According to DFT (PBEsol), monoclinic Al2In2N3As in Pm, monoclinic (-3% equibiaxial strain in (001), other strain components zero) has a wavenumber of the lowest-lying optical phonon at the Brillouin zone centre (negative if imaginary) of 46.85 cm-1.

At the MACE-MPA-0 (machine-learned potential) level, rhombohedral GaInNAs in R3m, rhombohedral (biaxially strained by -2% in the (0001) plane) (remark: without LO-TO splitting) shows a highest phonon wavenumber at q = 0 (without LO–TO splitting) of 458 cm-1.